Calculated properties

With r2SCAN meta-GGA, we obtain for Li2YbTaF8 (I-4) a formation energy of -3.47 eV/atom.
With r²SCAN+U, we obtain for PuRhCdO₆ (#163) a formation energy of -1.73 eV/atom.
With r2SCAN meta-GGA, we obtain for PdH (#225) a formation energy of -0.06 eV/atom.
Calculations on RhTl₃Cl₇ (#8) with r²SCAN+rVV10 yield a formation energy of -1.00 eV/atom.
With r²SCAN+rVV10, we obtain for Ba₆Ge₂NF (#225) a formation energy of -1.19 eV/atom.
Calculations on Cu14GeSi (Amm2) with r2SCAN meta-GGA yield a formation energy of 0.03 eV/atom.
Calculations on CsSnPS4 (Pnma) with r²SCAN+rVV10 yield a formation energy of -0.77 eV/atom.
Calculations on La₃As₂Te (#164) with r²SCAN+rVV10 yield a formation energy of -1.90 eV/atom.
With r²SCAN+rVV10, we obtain for LaKSiSe₄ (#4) a formation energy of -1.50 eV/atom.
Calculations on Bi2AlS4Br (C2/m) with r²SCAN+rVV10 yield a formation energy of -0.76 eV/atom.
Calculations on PaTlKI₆ (#163) with r²SCAN+rVV10 yield a formation energy of -1.16 eV/atom.
With r2SCAN meta-GGA, we obtain for Y₃Ge₇ (#65) a formation energy of -0.53 eV/atom.
With r2SCAN meta-GGA, we obtain for K₂ZrO₆H₆ (#148) a formation energy of -1.78 eV/atom.
Calculations on CdPbF₆ (#148) with r2SCAN meta-GGA yield a formation energy of -2.24 eV/atom.
With r2SCAN meta-GGA, we obtain for Mg₇Y₂ (#166) a formation energy of -0.04 eV/atom.
Calculations on NaCu2UCl8 (P-1) with r²SCAN+U yield a formation energy of -1.49 eV/atom.